Simulation summary

binary-encounter-Bethe (BEB) theory on Hartree-Fock orbitals with an ωB97M-V threshold gives gaseous Ni(CO)3(CNMe) (name: tricarbonyl(methyl isocyanide)nickel) (remark: not checked against measurements; its ionization threshold is unsure; Hartree-Fock's electronic state may differ from DFT's) a total electron-impact ionization cross section at 50 eV of 13.7 Å², a total electron-impact ionization cross section at 70 eV of 15.7 Å², a total electron-impact ionization cross section at 100 eV of 16.4 Å², a total electron-impact ionization cross section at 200 eV of 14.6 Å², a total electron-impact ionization cross section at 500 eV of 9.55 Å² and a total electron-impact ionization cross section at 1000 eV of 6.08 Å².

binary-encounter-Bethe (BEB) theory on Hartree-Fock orbitals with an ωB97M-V threshold gives gaseous MoCp(allyl)(CO) (name: (allyl)(carbonyl)(cyclopentadienyl)molybdenum) (remark: not checked against measurements; Hartree-Fock's electronic state may differ from DFT's; a ground state's spin is unsure) a total electron-impact ionization cross section at 50 eV of 25.1 Å², a total electron-impact ionization cross section at 70 eV of 26.6 Å², a total electron-impact ionization cross section at 100 eV of 25.9 Å², a total electron-impact ionization cross section at 200 eV of 20.6 Å², a total electron-impact ionization cross section at 500 eV of 12.2 Å² and a total electron-impact ionization cross section at 1000 eV of 7.39 Å².

binary-encounter-Bethe (BEB) theory on Hartree-Fock orbitals with an ωB97M-V threshold predicts that gaseous Fe(allyl) (name: (allyl)iron) (remark: not checked against measurements; Hartree-Fock's electronic state may differ from DFT's; a ground state's spin is unsure) has a total electron-impact ionization cross section at 50 eV of 10.8 Å², a total electron-impact ionization cross section at 70 eV of 11.1 Å², a total electron-impact ionization cross section at 100 eV of 10.8 Å², a total electron-impact ionization cross section at 200 eV of 8.63 Å², a total electron-impact ionization cross section at 500 eV of 5.22 Å² and a total electron-impact ionization cross section at 1000 eV of 3.22 Å².

binary-encounter-Bethe (BEB) theory on Hartree-Fock orbitals with an ωB97M-V threshold predicts that gaseous Mn(iPr-amd) (name: (N,N'-diisopropylacetamidinato)manganese) (remark: not checked against measurements; Hartree-Fock's electronic state may differ from DFT's) has a total electron-impact ionization cross section at 50 eV of 25.6 Å², a total electron-impact ionization cross section at 70 eV of 27.3 Å², a total electron-impact ionization cross section at 100 eV of 26.8 Å², a total electron-impact ionization cross section at 200 eV of 21.6 Å², a total electron-impact ionization cross section at 500 eV of 12.9 Å² and a total electron-impact ionization cross section at 1000 eV of 7.88 Å².

binary-encounter-Bethe (BEB) theory on Hartree-Fock orbitals with an ωB97M-V threshold predicts that gaseous FeCp (name: (cyclopentadienyl)iron) (remark: not checked against measurements; Hartree-Fock's electronic state may differ from DFT's; a ground state's spin is unsure) has a total electron-impact ionization cross section at 50 eV of 13.7 Å², a total electron-impact ionization cross section at 70 eV of 14.3 Å², a total electron-impact ionization cross section at 100 eV of 13.8 Å², a total electron-impact ionization cross section at 200 eV of 11.1 Å², a total electron-impact ionization cross section at 500 eV of 6.66 Å² and a total electron-impact ionization cross section at 1000 eV of 4.10 Å².

binary-encounter-Bethe (BEB) theory on Hartree-Fock orbitals with an ωB97M-V threshold predicts that gaseous Co(CO)4 (name: tetracarbonylcobalt) (remark: not checked against measurements; Hartree-Fock's electronic state may differ from DFT's) has a total electron-impact ionization cross section at 50 eV of 10.1 Å², a total electron-impact ionization cross section at 70 eV of 11.7 Å², a total electron-impact ionization cross section at 100 eV of 12.4 Å², a total electron-impact ionization cross section at 200 eV of 11.2 Å², a total electron-impact ionization cross section at 500 eV of 7.31 Å² and a total electron-impact ionization cross section at 1000 eV of 4.65 Å².

binary-encounter-Bethe (BEB) theory on Hartree-Fock orbitals with an ωB97M-V threshold gives gaseous AsH(NH2) (name: amidohydridoarsenic) (remark: not checked against measurements) a total electron-impact ionization cross section at 50 eV of 6.93 Å², a total electron-impact ionization cross section at 70 eV of 7.06 Å², a total electron-impact ionization cross section at 100 eV of 6.65 Å², a total electron-impact ionization cross section at 200 eV of 5.05 Å², a total electron-impact ionization cross section at 500 eV of 2.87 Å² and a total electron-impact ionization cross section at 1000 eV of 1.71 Å².

binary-encounter-Bethe (BEB) theory on Hartree-Fock orbitals with an ωB97M-V threshold predicts that gaseous GeMe2(NH2) (name: amidodimethylgermanium) (remark: not checked against measurements) has a total electron-impact ionization cross section at 50 eV of 11.7 Å², a total electron-impact ionization cross section at 70 eV of 12.1 Å², a total electron-impact ionization cross section at 100 eV of 11.6 Å², a total electron-impact ionization cross section at 200 eV of 9.02 Å², a total electron-impact ionization cross section at 500 eV of 5.19 Å² and a total electron-impact ionization cross section at 1000 eV of 3.12 Å².